Simulation summary

formula & space group & system & theory & result \\
\hline
Sr2MgIn2 & P4/mbm & Sn substituting for In, 1 in 12 & DFT (r2SCAN) & mean density of states in a window of roughly ±0.4 eV centred on E$_{F}$ 0.735 states/eV per atom \\
ZnNi$_{6}$Ru & P4/mmm, #123 & - & DFT (r2SCAN) & mean density of states in a window of roughly ±0.4 eV centred on E$_{F}$ 1.296 states/eV per atom \\
Ga$_{2}$Ni$_{4}$ZrLa & P$\bar{6}$m2, #187 & substitutional Sn impurity at the Ga site, 1 in 8 & DFT (r2SCAN) & mean density of states in a window of roughly ±0.4 eV centred on E$_{F}$ 0.670 states/eV per atom \\
L12 Mn$_{3}$Ge & Pm$\bar{3}$m, #221 & substitutional Cd impurity at the Mn site, 1 in 24 & hybrid DFT (HSE06) & mean density of states in a window of roughly ±0.4 eV centred on E$_{F}$ 0.524 states/eV per atom; near-E$_{F}$ spin polarization -54.70 %; total spin magnetic moment of the cell 87.46 Bohr magnetons; maximum local spin moment 3.975 Bohr magnetons \\
Sn$_{6}$InCu$_{3}$Au$_{2}$ & Cm, #8 & neutral vacant Cu site (next to 1 Au, 1 Cu and 6 Sn), 36-atom cell & BEEF-vdW & mean density of states in a window of roughly ±0.4 eV centred on E$_{F}$ 0.372 states/eV per atom \\
TaFe4Zn & F-43m & Zr substituting for Ta, 1 in 4 & DFT (LDA) & mean density of states in a window of roughly ±0.4 eV centred on E$_{F}$ 0.893 states/eV per atom; near-E$_{F}$ spin polarization -11.63 %; total spin magnetic moment of the cell 20.39 Bohr magnetons; maximum local spin moment 1.404 Bohr magnetons \\
SnGe4 & I41/a & In substituting for Sn, 1 in 6 & HISS & mean density of states in a window of roughly ±0.4 eV centred on E$_{F}$ 0.137 states/eV per atom \\
La$_{6}$GeTe$_{3}$S$_{2}$ & C2/m, #12 & substitutional I impurity at the Te site (site 2 of 2), 1 in 9 & r2SCAN+SOC & mean density of states in a window of roughly ±0.4 eV centred on E$_{F}$ 0.456 states/eV per atom \\
Zn$_{9}$ScMg$_{2}$ & C2/m, #12 & neutral Sc-on-Mg antisite defect, 36-atom cell & DFT-PBEsol & mean density of states in a window of roughly ±0.4 eV centred on E$_{F}$ 0.351 states/eV per atom \\
Sr2Pt4PdGa3 & P-4m2 & Si substituting for Ga (8-fold site), 1 in 12 & DFT-PBEsol & mean density of states in a window of roughly ±0.4 eV centred on E$_{F}$ 0.417 states/eV per atom \\
TiHf$_{3}$S$_{2}$Se$_{4}$Te$_{2}$ & Cm, #8 & - & vdW-DF-C09 & mean density of states in a window of roughly ±0.4 eV centred on E$_{F}$ 0.254 states/eV per atom \\
TaSn2 & I4/mcm & neutral Ta-on-Sn antisite, 24-atom cell & optPBE-vdW & mean density of states in a window of roughly ±0.4 eV centred on E$_{F}$ 0.521 states/eV per atom \\
NbPdGe & P-62m & neutral Nb-on-Pd antisite, 27-atom cell & MGGAC & mean density of states in a window of roughly ±0.4 eV centred on E$_{F}$ 0.601 states/eV per atom \\
cubic Laves phase Co$_{2}$Y & Fd$\bar{3}$m, #227 & substitutional Sr impurity at the Y site, 25% Sr & optPBE-vdW & mean density of states in a window of roughly ±0.4 eV centred on E$_{F}$ 1.269 states/eV per atom; near-E$_{F}$ spin polarization -44.58 %; total spin magnetic moment of the cell 6.333 Bohr magnetons; maximum local spin moment 0.947 Bohr magnetons \\
Sn$_{3}$Gd & P4/mmm, #123 & substitutional Sr impurity at the Gd site, 1 in 8 & DFT (r2SCAN) & mean density of states in a window of roughly ±0.4 eV centred on E$_{F}$ 0.489 states/eV per atom; near-E$_{F}$ spin polarization -0.92 %; total spin magnetic moment of the cell 7.118 Bohr magnetons; maximum local spin moment 7.204 Bohr magnetons \\
In$_{3}$As$_{2}$Sb & P$\bar{3}$m1, #164 & neutral As-on-In antisite defect (next to 6 As), 24-atom cell & hybrid DFT (HSE06) & mean density of states in a window of roughly ±0.4 eV centred on E$_{F}$ 0.356 states/eV per atom \\